Calculated properties

Calculations on a native oxygen interstitial (O_i) in hexagonal lanthana in P-3m1, No. 164 (charge -1, spin 1/2, about C2h symmetry, nucleus: La with 7 O at 2.35 to 2.72 Å, 4.82 Å from the atom with the most spin, mean of 2 alike) with DD-PBE0 on HSE06 geometries (remark: this charge is never the stable one; the isotropic part lacks core polarization) yield a ¹³⁹La isotropic hyperfine coupling constant of 38.7 MHz and an anisotropic HF constant b of ¹³⁹La (defined by A∥ = a + 2b) of 7.10 MHz.